Simulation summary

Within MS2, LaB4C4 in P-6m2 (remark: doubtful: the cell and its end members may not have kept one structure) is found to have an excess enthalpy over a mechanical mixture of P6/mmm LaC$_8$ and P6/mmm LaB$_8$ of -383.9 meV atom⁻¹.